First-principles data

When the (10-10) surface plane of ZrReSi (P-62m, no. 189) (18.0 Å film) is calculated with DFT-PBEsol, the E_vac − EF is 4.07 eV.